DFT results

crystal; symmetry; case; theory; remark; result
gallium phosphide; -; -; r2SCAN; -; isotropic on-site force constant of P 13.1 eV/Å²
BN; F-43m; P on B's site, charge +2; HSE06; -; isotropic on-site force constant of P 58.2 eV/Å²
indium gallium zinc oxide; R3m; P_O defect, ordered approximation, O position with 3 Ga + 1 Zn in the first coordination shell, net defect charge +1, P off-site in the optimized geometry; PBEsol; its small supercell probably lowers the symmetry; "smallest eigenvalue of the on-site force-constant matrix of P 14.5 eV/Å²; intermediate principal on-site spring constant k_mid of phosphorus 26.1 eV/Å²; on-site spring constant k_max of phosphorus in the direction of greatest stiffness 27.2 eV/Å²"
wurtzite AlN; P63mc; P on Al's site, charge +2; HSE06; -; "smallest eigenvalue of the on-site force-constant matrix of P 40.2 eV/Å²; intermediate principal on-site spring constant k_mid of phosphorus 41.7 eV/Å²; on-site spring constant k_max of phosphorus in the direction of greatest stiffness 41.7 eV/Å²"
β-silicon nitride; P63/m; P_Si defect, q = +1; PBEsol; -; "smallest eigenvalue of the on-site force-constant matrix of P 39.9 eV/Å²; intermediate principal on-site spring constant k_mid of phosphorus 44.0 eV/Å²; on-site spring constant k_max of phosphorus in the direction of greatest stiffness 45.4 eV/Å²"
4H-silicon carbide; -; P_i defect, 4H, q = +1; HSE06; from a small supercell, whose images affect the defect strongly; "smallest eigenvalue of the on-site force-constant matrix of P 18.3 eV/Å²; intermediate principal on-site spring constant k_mid of phosphorus 29.6 eV/Å²; on-site spring constant k_max of phosphorus in the direction of greatest stiffness 43.7 eV/Å²"
magnesium oxide; -; P_Mg defect, q = +1; HSE06; -; "smallest eigenvalue of the on-site force-constant matrix of P 24.1 eV/Å²; intermediate principal on-site spring constant k_mid of phosphorus 24.1 eV/Å²; on-site spring constant k_max of phosphorus in the direction of greatest stiffness 26.6 eV/Å²"
bixbyite In2O3; Ia-3; P on In's site, C2-symmetric In site, charge +2; r2SCAN; -; "smallest eigenvalue of the on-site force-constant matrix of P 44.9 eV/Å²; intermediate principal on-site spring constant k_mid of phosphorus 48.5 eV/Å²; on-site spring constant k_max of phosphorus in the direction of greatest stiffness 59.8 eV/Å²"
zinc-blende Ge0.5Si0.5; F-43m; P_Ge defect, ordered cell, defect charge +1; PBEsol; -; isotropic on-site force constant of P 11.3 eV/Å²